γ-cupric molybdate was studied in r²SCAN, where its first moment of the normalized copper partial phonon density of states equals 201 cm^-1, its first moment of the normalized molybdenum partial phonon density of states equals 279 cm^-1 and its first moment of the normalized oxygen partial phonon density of states equals 438 cm^-1.
Within r²SCAN, monoclinic Ag2PdF5 (C2/c, no. 15) is found to have a first moment of the normalized silver partial phonon density of states of 83 cm^-1, a first moment of the normalized palladium partial phonon density of states of 226 cm^-1 and a first moment of the normalized fluorine partial phonon density of states of 260 cm^-1.